DFT results

HSE06 on r2SCAN geometries gives an O atom (bonded to 1 In, 2 Ga and 1 Zn; to 1 In and 2 Ga without the defect; 3.56 Å from the defect) at an O vacancy (charge 0; the missing O was bonded to 3 In and 1 Zn; nearest metals In at 1.7 Å, Zn at 1.7 Å, In at 2.3 Å, In at 2.6 Å and Ga at 3.6 Å) in amorphous-phase InGaZnO4 (remark: such values missed their lab check; a learned potential made the glass) a ¹⁷O QCC (C_Q) of 3.86 MHz. HSE06 on r2SCAN geometries predicts that an O atom (bonded to 3 In and 1 Zn at 1.97 to 2.35 Å) in amorphous mixed oxide of indium, gallium and zinc in the atomic proportions 2:1:2 (melt-quench model no. 3, without defects) (remark: such values missed their lab check; a learned potential made the glass) has a ¹⁷O QCC (C_Q) of 3.11 MHz. r²SCAN gives an O atom (bonded to 4 In at 2.20 to 2.40 Å) in amorphous mixed oxide of indium, gallium and zinc in the atomic proportions 4:2:3 (melt-quench model no. 3, without defects) (remark: such values missed their lab check; a learned potential made the glass) a ¹⁷O QCC (C_Q) of -2.49 MHz and an asymmetry parameter of the nuclear quadrupole interaction of 0.56. LAK on r2SCAN geometries gives an O atom (bonded to 4 Zn; 3.75 Å from the defect) at an O vacancy (charge +2; the missing O was bonded to 2 Ga and 2 Zn; nearest metals Zn at 2.4 Å, Ga at 2.4 Å, Zn at 2.5 Å, Ga at 3.0 Å and Zn at 3.1 Å) in amorphous mixed oxide of indium, gallium and zinc in the atomic proportions 1:3:6 (remark: such values missed their lab check; a learned potential made the glass) a ¹⁷O QCC (C_Q) of 2.20 MHz. HSE06 on r2SCAN geometries gives an O atom (bonded to 1 In, 1 Ga and 1 Zn at 1.87 to 2.09 Å) in amorphous mixed oxide of indium, gallium and zinc in the atomic proportions 3:1:2 (melt-quench model no. 5, without defects) (remark: such values missed their lab check; a learned potential made the glass) a ¹⁷O QCC (C_Q) of 4.00 MHz. LAK on r2SCAN geometries predicts that an O atom (of a hydroxyl; neighbours Ga at 1.98 Å (which has 5 O), In at 2.32 Å (5 O), In at 2.34 Å (5 O); H at 0.986 Å; 0.99 Å from the defect) at interstitial H (charge +1; as a hydroxyl; nearest metals Ga at 2.4 Å, In at 2.7 Å, In at 2.8 Å, Ga at 2.9 Å and Zn at 3.0 Å) in amorphous mixed oxide of indium, gallium and zinc in the atomic proportions 2:1:1 (remark: such values missed their lab check; a learned potential made the glass) has a ¹⁷O QCC (C_Q) of -5.13 MHz and an asymmetry parameter of the nuclear quadrupole interaction of 0.48. HSE06 on r2SCAN geometries gives an O atom (bonded to 1 Ga and 2 Zn at 1.83 to 1.97 Å) in a-Ga-Zn-O (cation ratio Ga:Zn = 1:1) (melt-quench model no. 2, without defects) (remark: such values missed their lab check; a learned potential made the glass) a ¹⁷O QCC (C_Q) of 4.58 MHz. LAK on r2SCAN geometries gives an O atom (neighbours In at 2.15 Å (which has 5 O), In at 2.25 Å (6 O), In at 2.30 Å (5 O), In at 2.44 Å (6 O); 2.31 Å from the defect) at interstitial H (charge -1; as H on metal; nearest metals In at 1.7 Å, In at 1.9 Å, In at 2.7 Å, In at 2.8 Å and In at 3.4 Å) in a-In-Zn-O (cation ratio In:Zn = 1:1) (remark: such values missed their lab check; a learned potential made the glass; usually not the lowest form at this charge) a ¹⁷O QCC (C_Q) of 2.34 MHz and an asymmetry parameter of the nuclear quadrupole interaction of 0.36.